Simulation summary

## monoclinic HfO2 (P21/c, #14), F incorporated on the O sublattice next to F incorporated on the O sublattice, charge -1, spin 1/2, on the O site with 3 Hf at a mean 2.08 Å and the O site with 3 Hf at a mean 2.08 Å, about C1 symmetry, nucleus: Hf with 6 O at 2.03 to 2.34 Å, 3.08 Å from the atom with the most spin
DD-PBE0 on HSE06 geometries results
remark: hardly checked against measurements for such a metal; the orbital term is left out, and may be large; the isotropic part lacks core polarization
A_iso(¹⁷⁷Hf): 6.23 MHz
¹⁷⁷Hf anisotropic hyperfine parameter b (A∥ = a + 2b): 4.51 MHz